{"compound": "α-cristobalite SiO2(101) surface with 4.9 single silanol groups per nm²", "system": "O atom (in C2H6InO3; bonded to H and O; accepting 2 H bonds from O, donating an H bond to O) of the adsorbed product of the step O-InMe2* + O3 → O-InMe(CH2-OOOH)* (earlier: InMe3 binds at O-H and loses Me as CH4), adsorbate coverage of 0.61 per nm²", "method": "HSE06 ΔSCF on r2SCAN+rVV10 geometries", "remark": "not checked against measurements; the product may have lower forms", "O 1s binding energy shift relative to O bonded to O in gas-phase O3 [eV]": -2.82}